G0W0@ωB97X-D3(BJ)//ωB97X-D3(BJ) gives gaseous OCH2CF3 (name: 2,2,2-trifluoroethoxyl radical) (remark: not checked against measurements) a binding energy of occupied level 1 (counted from the highest, with levels of like energy grouped) of 11.8 eV, a binding energy of occupied level 2 (counted from the highest, with levels of like energy grouped) of 12.5 eV, a binding energy of occupied level 3 (counted from the highest, with levels of like energy grouped) of 13.7 eV, a binding energy of occupied level 4 (counted from the highest, with levels of like energy grouped) of 15.3 eV, a binding energy of occupied level 5 (counted from the highest, with levels of like energy grouped) of 15.6 eV and a binding energy of occupied level 6 (counted from the highest, with levels of like energy grouped) of 15.9 eV.

DFT (r2SCAN) predicts that scandium-doped HfO₂ in the polar Pca2_1 phase, Sc on 6.25% of cation sites with compensating V_O on 1.56% of O sites ((001) film, ε_xx = ε_yy = -1%, single SQS cell (Hf₃₀Sc₂O₆₃), lowest unconstrained switching pathway found, 32 f.u. switched) (remark: not checked against measurements; the path passes a structure below both polar states) has a switching barrier of 31.1 meV per formula unit.

ωB97X-D3(BJ) gives the reactant complex of the gas-phase ligand exchange Mo(CH2CHCH2)4 + Al(CH3)3 → Mo(CH2CHCH2)3(CH3) + Al(CH2CHCH2)(CH3)2 (singlet) a Mo-C distance (bond that the reaction breaks) of 2.27 Å, a Mo-C Mayer bond order (bond that the reaction breaks) of 1.77, a Al-C distance (bond that the reaction breaks) of 1.97 Å, a Al-C Mayer bond order (bond that the reaction breaks) of 1.06, a Mo-C distance (bond that the reaction forms) of 5.21 Å and a Mo-C Mayer bond order (bond that the reaction forms) of 0.00.

PW6B95-D3(BJ)//ωB97X-D3(BJ) predicts that the formation of Ir(CO)₄ and OH from IrH(CO)₄ and a free O atom via gas-phase abstraction (remark: the same calculation in ωB97M-V missed its lab check on activation energies; strong spin-orbit coupling is left out) has an activation enthalpy at 298 K (from separated reactants, triplet path) of -9.8 kJ/mol.

DFT (r2SCAN) predicts that Fe on Ta's site in B-Ta2O5 in C2/c has a Bader charge of the Fe atom (defect charge +1) of 1.99 e, a Bader charge of the Fe atom (defect charge 0) of 1.99 e, a Bader charge of the Fe atom (defect charge -1) of 1.97 e, a Bader charge of the Fe atom (defect charge -2) of 1.92 e and a Bader charge of the Fe atom (defect charge -3) of 1.59 e.

harmonic transition-state theory on r2SCAN+rVV10//rev-vdW-DF2 gives the reaction Mo(CH2CHCH2)4* + H* → Mo(CH2CHCH2)3* + CH3CHCH2* on Mo(110) precovered with 11.4 H per nm² (1.75 nm² cell) (remark: the same calculation in rev-vdW-DF2 missed its lab check on clean surfaces' barriers; the barrier may be too high, as the path starts above the reactants' lowest state; an earlier saddle may be higher; may be too fast, as any rise to the separated fragments isn't counted) a log10 of the forward rate constant in s⁻¹ (200 °C, per site at unit coverages) of -14.2, a log10 of the forward rate constant in s⁻¹ (300 °C, per site at unit coverages) of -9.3 and a log10 of the forward rate constant in s⁻¹ (400 °C, per site at unit coverages) of -5.8.

B3LYP-D4/C-PCM gives TS2 of the aqueous In(OH)F(H₂O)-NHIn(OH)₂(H₂O) + HF + H₃O⁺ reaction (In–N cleavage, cluster model of InN) (3 further explicit waters, etchant at 1 mol/L, its parts already together, a path on which the metal first binds the new group; at this point: In-O forms, In-N breaks and H transfer) a In-N distance (bond to the leaving group) of 2.823 Å, a magnitude of the imaginary frequency of 173 cm-1, a In-O distance (forming bond) of 2.322 Å and an angle between the forming bond and the bond to the leaving group of 63 degrees.

RPBE//rev-vdW-DF2 predicts that Ni(dmap)2 adsorbed on Ni/Si-terminated NiSi(111) (dmap: 1-dimethylamino-2-propoxide) (remark: the same calculation in rev-vdW-DF2 missed its lab check; some starts fell apart, so it may be short-lived) has an adsorption energy (negative if bound) of -2.73 eV and a formation energy (against Ni(s), CH4(g), H2O(g), NH3(g) and H2(g)) of 9.85 eV.